CuAuSrGe2 in I-4m2, tetragonal
functional: DFT (r2SCAN)
volume: 20.0 Å³ per atom

GaAl4As3Bi2 in R3m, rhombohedral
functional: optPBE-vdW
remark: doubtful: it includes the strain energy of another functional's geometry
enthalpy of formation: -0.24 eV atom⁻¹

NaGeSb in R3m, rhombohedral
functional: PET-OMat-S (machine-learned potential)
bulk elastic modulus: 27 GPa

Ba2AsP7 in P1
functional: TM
reciprocal of the direction-averaged inverse hole effective mass: 0.870 m_e

ZnBeS2 in I-42d, tetragonal
functional: DFT (LDA)
remark: doubtful: it includes the strain energy of another functional's geometry
enthalpy of formation: -1.03 eV atom⁻¹

AlGaSb2 in R3m, rhombohedral
functional: hybrid DFT (HSE06)
volume: 29.1 Å³ per atom

GaPd7 in Fm-3m, cubic
functional: MACE-MPA-0 (machine-learned potential)
longitudinal sound velocity vl (polycrystalline): 4.348 km s⁻¹
polycrystalline transverse sound velocity: 2.042 km s⁻¹
Debye temperature from elastic wave velocities: 275.0 K

BeZn2Se3 in P3m1
functional: DFT (r2SCAN)
ρ: 4.988 g/cc
average nearest-neighbor distance: 2.341 Å
cell parameter a: 3.891 Å
unit-cell edge length c: 9.564 Å
average of the 4 shortest interatomic distances from the Be site: 2.314 Å

Mg3Cd4Se2Te5 in R3m, rhombohedral
functional: DFT (r2SCAN)
reciprocal of the direction-averaged inverse hole effective mass: 0.370 m_e

Au6Nb2Ta in R-3m, rhombohedral, at 6 GPa
functional: hybrid DFT (HSE06)
wavenumber of the lowest-lying optical phonon at the Brillouin zone centre (negative if imaginary): 52.08 cm⁻¹

GaAuLaCd in F-43m, cubic
functional: PET-OMat-S (machine-learned potential)
longitudinal sound velocity vl (polycrystalline): 2.912 km s⁻¹
polycrystalline transverse sound velocity: 1.209 km s⁻¹
Debye temperature from elastic wave velocities: 142.9 K

GaCl2I in C2/m
functional: r2SCAN+D3(BJ)
theoretical band gap: 3.36 eV

Cs2Ca2SbBi in P4mm, tetragonal
functional: hybrid DFT (HSE06)
enthalpy of formation: -0.89 eV atom⁻¹

Nb6AlBi in Pm-3
functional: DFT (r2SCAN)
wavenumber of the lowest-lying optical phonon at the Brillouin zone centre (negative if imaginary): 95.14 cm⁻¹

Ga2Au2Ba in I4/mmm, tetragonal, +0.75% uniaxial strain along [001]
functional: DFT (r2SCAN)
mean density of states in a window of roughly ±0.2 eV centred on EF: 0.530 states/eV per atom
ΔE vs. the undeformed cell: 0.190 meV per atom
tension-positive uniaxial stress: 0.303 GPa

Zn2RhSc3 in P4/mmm, tetragonal
functional: PET-MAD-S 1.6 (machine-learned potential)
volume: 17.9 Å³ per atom

boron trisulfide in Cmc21, orthorhombic, +1% uniaxial strain along [100]
functional: DFT (r2SCAN)
cell parameter a: 9.678 Å
lattice parameter b: 5.660 Å
unit-cell edge length c: 5.282 Å
ρ: 2.704 g/cc
average nearest-neighbor distance: 1.900 Å
d_min(B–first shell): 1.872 Å
expt.: unstrained B2S3 (monoclinic, P21/c): density 1.93 g/cm³

V10TaZr in C2/m, monoclinic
functional: MACE-MPA-0 (machine-learned potential)
wavenumber of the lowest-lying optical phonon at the Brillouin zone centre (negative if imaginary): 83.91 cm⁻¹

Ga2Al2As3Sb in Amm2
functional: PET-MAD-S 1.6 (machine-learned potential)
remark: without LO-TO splitting
maximum zone-center phonon frequency (no LO-TO splitting): 358 cm⁻¹

ZnCu2Sc3 in P4/mmm, tetragonal, +0.5% uniaxial strain along [110]
functional: rMS-RPBEl
volume: 17.9 Å³ per atom

Sn3C in P-3m1, trigonal
functional: PET-OMAD-S (machine-learned potential)
volume: 22.9 Å³ per atom

ZnCdMg2Se2S2 in C2, monoclinic
functional: hybrid DFT (HSE06)
theoretical band gap: 3.01 eV

WRbCs2O3F3 in R3, rhombohedral
functional: DFT (r2SCAN)
Debye temperature from elastic wave velocities: 217.3 K

SnCo2Mn in Fm-3m, cubic, +3.38% shear strain between [110] and [001]
functional: hybrid DFT (HSE06)
remark: doubtful; without LO-TO splitting
maximum zone-center phonon frequency (no LO-TO splitting): 242 cm⁻¹